5-atom Ag cluster on H-passivated Si(111) with one H per surface Si atom, lowest-energy non-flat-lying structure by r2SCAN+rVV10 => shortest Ag-Ag distance within the cluster 2.66 Å, shortest distance to a surface H atom 1.89 Å, net Bader charge on the cluster 0.12 e, net Hirshfeld spin moment on the cluster 0.6 μB, adhesion energy against the free cluster frozen in this shape (positive if bound) 1.46 eV
5-atom Ag cluster on TiN(111) capped by 1 ML F occupying the N sites of the following layer, lowest-energy non-flat-lying structure by r2SCAN+rVV10 (remark: an idealized termination) => shortest Ag-Ag distance within the cluster 2.64 Å, shortest distance to a surface F atom 2.59 Å, net Bader charge on the cluster 0.40 e, net Hirshfeld spin moment on the cluster 0.7 μB, adhesion energy against the free cluster frozen in this shape (positive if bound) 0.75 eV